1. cubic PbY6GeC2 (Fm-3m, #225): r2SCAN ΔEf -0.7 eV per atom
2. monoclinic BiSb3Te6 (Pm, #6), sheet, 1-layer slab: LDA ΔEf -0.1 eV per atom
3. CaPdNiAl5 (Imm2): r2SCAN ΔEf -0.6 eV per atom
4. rhombohedral Sb4Te3 (R-3m, #166): BEEF-vdW ΔEf -0.1 eV per atom